Q: What does DFT (PBE) give for hexagonal Pd3Ru (P-6m2) (at a pressure of 2 GPa)?
A: The D(EF) is 1.492 states/eV per atom.

Q: What does LAK give for gray tin (Sn)?
A: The D(EF) is 0.018 states/eV per atom.

Task: estimate the DFT (PBEsol) result for AuMn (Pm-3m) (remark: not the ground state).
Answer: D(EF) 0.618 states/eV per atom, mean magnitude of the group velocity on the Fermi surface 6.107 10⁵ m/s, degree of spin polarisation around EF -49.92 %, Voigt–Reuss–Hill shear modulus 36.91 GPa, VRH Young's modulus 101.7 GPa and elastic stiffness c11 150.1 GPa

Q: What does RPBE give for cubic V2Ta (Fd-3m) (using the ZrV2 cell parameters)?
A: The D(EF) is 2.026 states/eV per atom.